non-polar orthorhombic HfO₂ (space group Pbcn) co-doped with 3.12 cat.% Si and 3.12 cat.% Ti, relaxed lattice parameters and positions (zero stress), one Hf₃₀SiTiO₆₄ SQS, no configurational averaging
functional: r²SCAN+rVV10
remark: not checked against measurements
energy relative to the polar Pca21 phase: 33.0 meV per formula unit

antipolar orthorhombic (Pbca) HfO2 with La on 6.25% of the cation sites, compensating vacancies on 1.56% of the O sites and uncompensated vacancies on 1.56% of the O sites, stress-free, one quasi-random Hf30La2O62 cell
functional: PBEsol
remark: not checked against measurements
energy relative to the polar Pca21 phase: -10.7 meV per formula unit

antipolar orthorhombic Pbca HfO₂ with cation fractions of 6.25% aluminum and 3.12% tungsten, relaxed lattice parameters and positions (zero stress), one Hf₂₉Al₂WO₆₄ SQS, no configurational averaging
functional: r2SCAN
remark: not checked against measurements
energy relative to the polar Pca21 phase: 2.9 meV per formula unit

antipolar orthorhombic (Pbca) ZrO₂ doped with 12.5 cat.% Pr, charge-compensated by oxygen vacancies on 3.12% of the O sites, relaxed lattice parameters and positions (zero stress), one Zr₂₈Pr₄O₆₂ SQS, no configurational averaging
functional: r²SCAN+rVV10
remark: not checked against measurements; the polar phase is strongly distorted
energy relative to the polar Pca21 phase: 3.4 meV per formula unit